Computed values

| formula | symmetry | method | remark | ΔH_f [eV atom⁻¹] |
|---|---|---|---|---|
| V2MoGe6 | C222 | DFT (r2SCAN) | doubtful: it includes the strain energy of another functional's geometry | -0.12 |
| AgZnGaTe3 | Cm | DFT-PBEsol | - | -0.27 |